Calculated properties

## Sr5Y2Pd17 [Cmm2]
r2SCAN results
density: 8.64 g/cm³
energy above competing phases: 58 meV/atom
cohesive energy: 4.28 eV/atom
states at Fermi level: 0.50 per eV per atom

## tungsten disulfide [P-62c, hexagonal]
HSE06 results
calculated least direct gap: 1.97 eV
measured: WS2 (phase not stated): smallest direct gap = 1.93 eV (single crystal, 5 K, exciton transition at K point, optical absorption)

## PrNaTe2 [R-3m, rhombohedral]
G₀W₀@r2SCAN results
remark: 4f levels left out
calculated band gap by G0W0: 2.35 eV

## LuLaSe3 [Pnma, orthorhombic]
r2SCAN+rVV10 results
net moment: 0.00 μB/atom

## MgBaPF(101) slab [P4/nmm, tetragonal]
r2SCAN results
surface energy: 0.74 J/m2

## Ti2TlCsO5 [P21/c, monoclinic]
r2SCAN results
volume: 18.2 Å³/atom

## Au17Zr36C18P [P-6m2, hexagonal]
r2SCAN results
volume: 16.9 Å³/atom

## ZnPtSr2 [P63/mmc, hexagonal]
r2SCAN+rVV10 results
shear modulus: 11 GPa
Young's modulus: 28 GPa